{"formula": "reaction RuO(tmm)* → RuO* + tmm* on Ru(0001)", "case": "tmm: trimethylenemethane", "xc": "rev-vdW-DF2", "remark": "this method puts whole depositions too far uphill", "reaction energy (each species adsorbed separately) [eV]": 0.02}
{"formula": "polar Pca2₁ Hf0.5Zr0.5O2 containing Sr on 3.12% of cation sites together with compensating O-site vacancies on 1.56% of O sites", "case": "(111)-oriented film, ε = -3% (biaxial), one Zr16Hf15SrO63 special quasirandom structure, monodomain, x1 along the long cell axis, x3 along P referenced to fluorite", "xc": "r2SCAN meta-GGA", "remark": "not checked against measurements", "piezoelectric constant e33 [C/m²]": -2.25, "piezoelectric constant e31 [C/m²]": -1.26, "piezoelectric constant e32 [C/m²]": -2.17, "piezoelectric constant e15 [C/m²]": -0.15, "piezoelectric constant e24 [C/m²]": 0.74}
{"formula": "the aqueous cleavage of the Si-Si bond of SiH2(OH)-SiH(SiH3)2 (a cluster model of silicon) by F⁻", "case": "3 further explicit waters, etchant at 1 mol/L, associative path", "xc": "DLPNO-CCSD(T)/CBS//B3LYP-D4 plus ωB97M-V/SMD solvation", "remark": "this method missed its lab check", "Gibbs energy barrier at 25 °C (largest rise from the reactants or any minimum reached first) [kJ/mol]": 43.8, "log10 of the Eyring rate per bond in s⁻¹ (25 °C, 1 mol/L of etchant)": 5.1}
{"formula": "a-In–Ga–Zn–O with cation ratio In:Ga:Zn = 1:1:2", "case": "In atom (bonded to 6 O; 3.95 Å from the defect) at an O vacancy (charge +2; the missing O was bonded to 3 In and 1 Zn; nearest metals In at 2.1 Å, In at 2.2 Å, Zn at 2.4 Å, In at 2.8 Å and Zn at 3.5 Å)", "xc": "r2SCAN meta-GGA", "remark": "not checked against measurements; a learned potential made the glass; includes a lasting rearrangement of the glass; without the cell's charged background, about 0.2 eV higher per unit of positive charge; with the core hole its sign may differ", "initial-state In 1s binding-energy shift (relative to its element's mean in the defect-free film) [eV]": -0.36, "initial-state In 1s binding-energy shift (relative to the same atom without the defect) [eV]": -0.18}
{"formula": "arsenic–bismuth neutral-atom pair in isolation", "case": "state: lowest found, ratio: interaction energy / unscreened nuclear repulsion energy", "xc": "scalar-relativistic r2SCAN", "remark": "not checked against measurements", "screening function (0.35 Å apart)": 0.0837, "screening function (0.4 Å apart)": 0.0661, "screening function (0.45 Å apart)": 0.0526, "screening function (0.5 Å apart)": 0.0417, "screening function (0.6 Å apart)": 0.0268, "screening function (0.7 Å apart)": 0.0182}
{"formula": "a-In–Ga–Zn–O with cation ratio In:Ga:Zn = 3:1:2", "case": "Ga atom (bonded to 5 O; 2.67 Å from the defect) at interstitial H (charge +1; as a hydroxyl; nearest metals In at 2.5 Å, Zn at 2.5 Å, Zn at 2.5 Å, Ga at 2.7 Å and Ga at 3.0 Å)", "xc": "r2SCAN meta-GGA", "remark": "not checked against measurements; a learned potential made the glass; without the cell's charged background, about 0.2 eV higher per unit of positive charge; with the core hole its sign may differ", "initial-state Ga 1s binding-energy shift (relative to its element's mean in the defect-free film) [eV]": 0.49, "initial-state Ga 1s binding-energy shift (relative to the same atom without the defect) [eV]": 0.30}
{"formula": "α-cristobalite SiO2(101) with 2.4 OSiMe3 and 2.4 OH per nm²", "case": "etch step (*O)Si(CH3)3 + H2O(g) → (*O)Si(CH3)2(OH) + CH4(g) (H2O replacing CH3), 1.63 nm² cell", "xc": "RPBE//r2SCAN+rVV10", "remark": "not checked against measurements; includes a rearrangement after desorption", "desorption energy of the gaseous product [eV]": -0.50}
{"formula": "lithium–cadmium neutral-atom pair in isolation", "case": "ΔE = E_pair − ΣE_atom, lowest electronic state identified", "xc": "scalar-relativistic Hartree-Fock", "remark": "not checked against measurements", "interaction energy (0.35 Å apart) [eV]": 850.9, "interaction energy (0.4 Å apart) [eV]": 599.2, "interaction energy (0.45 Å apart) [eV]": 434.3, "interaction energy (0.5 Å apart) [eV]": 323.7, "interaction energy (0.6 Å apart) [eV]": 193.0, "interaction energy (0.7 Å apart) [eV]": 121.8}
{"formula": "Mg,Ta-codoped polar orthorhombic HfO2 (Pca2₁) with 6.25% Mg and 12.5% Ta on the cation sites", "case": "cell and ions relaxed to zero stress, single Hf26Ta4Mg2O64 SQS cell", "xc": "DFT (PBEsol)", "mean static permittivity (at fixed strain)": 23.5, "static permittivity along the long axis a (at fixed strain)": 20.9, "static permittivity along b (at fixed strain)": 25.9, "static permittivity along the polar axis c (at fixed strain)": 23.6}
{"formula": "AlN(10-10), with one NH2 on each top Al and one H on each top N, after adsorbing 4.3 HF per nm²", "case": "removal of one surface atom as NH3(g), 0.93 nm² surface cell", "xc": "HSE06//r2SCAN+rVV10", "remark": "not checked against measurements; an upper bound", "removal energy (at the easiest site found, with any ligands taken from the surface) [eV]": 0.35}
{"formula": "transfer of one H atom from adsorbed cyclo[CH2CH2CH2CH2CH] to the surface, giving cyclo[CH2CH2CH2CHCH]*, on the silicon-terminated (10-12) facet of NbSi2", "xc": "rev-vdW-DF2", "C-H distance in the transition state (breaking bond) [Å]": 1.73, "magnitude of the transition state's imaginary frequency (rigid slab) [cm-1]": 812, "net Bader charge on the adsorbate in the transition state [e]": -1.08, "zero-point correction to the forward barrier [eV]": -0.17}
{"formula": "*SiH2F2 → *SiH2F + *F over Ir(211)", "xc": "harmonic transition-state theory on r2SCAN+rVV10//rev-vdW-DF2", "remark": "the same calculation in rev-vdW-DF2 missed its lab check on barriers; a pose with a barely broken bond is lower; it probably has a faster way to split", "log10 of the backward rate constant in s⁻¹ (300 °C, per site at unit coverages)": 5.2}
{"formula": "bare monoclinic HfO2(001)", "case": "ordered monolayer of the carboxylic acid C11H5F17O2 (R-COOH → RCOO* + H*, R = 1H,1H,2H,2H-perfluorodecyl, H* on a surface anion), 1.9 molecules per nm², 1 per cell", "xc": "BEEF-vdW on rev-vdW-DF2 geometries", "remark": "not checked against measurements; includes a rearrangement of the surface", "reaction energy per molecule (from the uncoated surface and the gas, negative if favourable) [eV]": -3.14}
{"formula": "aluminum interstitial in amorphous Si2N2O", "case": "ensemble mean over amorphous models, lowest-energy site in each", "xc": "r2SCAN meta-GGA", "remark": "not checked against measurements; a learned potential made the glass; charge or spin leaves the guest in some cells; the guest binds to a flaw of the glass in some cells", "transition level above valence band (+1/0) [eV]": 2.03}
{"formula": "gaseous GaH(NH3)", "case": "name: amminehydridogallium", "xc": "CCSD(T)//ωB97X-D3(BJ)", "remark": "not checked against measurements; the ion is at best metastable", "anion vertical detachment energy (the anion is in loosely held pieces) [eV]": 0.28}
{"formula": "the reaction Ti(HCl)(NH)Cl* → Ti(NH)Cl* + HCl* on N/Ti-terminated TiN(100)", "xc": "r2SCAN+rVV10//rev-vdW-DF2", "remark": "the same calculation in rev-vdW-DF2 missed its lab check; freeing the products takes more than this barrier; a reactant or product has no intact minimum", "activation barrier from the adsorbed reactant [eV]": 0.03}
{"formula": "polar Pca2₁ Hf0.5Zr0.5O2 containing Pb on 3.12% of cation sites together with compensating O-site vacancies on 1.56% of O sites", "case": "at zero stress, single quasirandom Zr16Hf15PbO63 supercell without domain walls, tensor axes: 1 long axis, 3 along P (P = 0 in fluorite)", "xc": "HSE06 hybrid DFT", "remark": "not checked against measurements", "piezoelectric constant e33 [C/m²]": -1.24, "piezoelectric constant e31 [C/m²]": -1.92, "piezoelectric constant e32 [C/m²]": -1.66, "piezoelectric constant e15 [C/m²]": -0.32, "piezoelectric constant e24 [C/m²]": 0.57}
{"formula": "polar Pca2₁ ZrO2 containing Dy on 6.25% of cation sites together with compensating O-site vacancies on 1.56% of O sites", "case": "zero external stress, single Zr30Dy2O63 SQS cell, concerted ferroelectric switching by O migration across the cation layers via Pbcm", "xc": "DFT (PBEsol)", "remark": "not checked against measurements", "switching barrier [meV per formula unit]": 134.9, "energy of the reversed state relative to the start, with the dopants left in place [meV per formula unit]": 2.5, "spontaneous polarization (half the charge switched along c) [μC/cm²]": 66.3}
{"formula": "gas-phase reaction e + H2NCH2CH2NH2 → NH2⁺ + NH2CH2CH2 + 2e", "case": "parent molecule: ethylenediamine", "xc": "r2SCAN-D4//ωB97X-D3(BJ)", "thermochemical threshold energy at 0 K [eV]": 14.38}
{"formula": "monoclinic zirconia", "case": "Ge dopant on a Zr site (Ge_{Zr}), spin-polarized, total moment 1 μB at charge state -1 and 0 μB at charge state -2", "xc": "DD-r2SCAN", "remark": "one charge is never the lowest (negative U); the host also self-traps holes; such values missed their lab check", "vertical emission energy if radiative (hole capture at charge -2) [eV]": 2.80, "vertical photoionization energy (hole release from charge -1) [eV]": 5.15}
{"formula": "a-In–Ga–Zn–O with cation ratio In:Ga:Zn = 4:1:1", "case": "O atom (bonded to 2 In and 2 Zn; 3.49 Å from the defect) at an O vacancy holding one H (charge +1; as H on metal; the missing O was bonded to 4 In; nearest metals In at 2.0 Å, In at 2.1 Å, In at 2.2 Å, In at 2.8 Å and In at 3.7 Å)", "xc": "HSE06 on r2SCAN geometries", "remark": "such values missed their lab check; a learned potential made the glass", "quadrupole coupling C_Q of ¹⁷O [MHz]": -3.32}
{"formula": "4H-silicon carbide", "sg": "P6_3mc", "case": "H–Ti complex (H_{i}–Ti_{Si}), polytype 4H, total charge Q = +1, local symmetry Cs", "xc": "RPBE at r2SCAN's lattice", "bond length H-C (at the defect) [Å]": 1.094}
{"formula": "CN* on Mo(110)", "case": "surface cell area 1.12 nm²", "xc": "rev-vdW-DF2", "work function (0.9 per nm²) [eV]": 4.91, "mean Bader charge per adsorbate (0.9 per nm²) [e]": -1.36, "work function (1.8 per nm²) [eV]": 4.96, "mean Bader charge per adsorbate (1.8 per nm²) [e]": -1.37, "work function (2.7 per nm²) [eV]": 5.00, "mean Bader charge per adsorbate (2.7 per nm²) [e]": -1.33}
{"formula": "SiClCH3* dissociation to SiCH3* + Cl* over Si-terminated TiSi(210) (lattice constants b < c < a)", "xc": "harmonic transition-state theory on r2SCAN+rVV10//rev-vdW-DF2", "remark": "the same calculation in rev-vdW-DF2 missed its lab check on barriers", "log10 of the forward rate constant in s⁻¹ (200 °C)": 10.0, "log10 of the forward rate constant in s⁻¹ (300 °C)": 10.5, "log10 of the forward rate constant in s⁻¹ (400 °C)": 10.8, "log10 of the backward rate constant in s⁻¹ (300 °C, per site at unit coverages)": 12.2}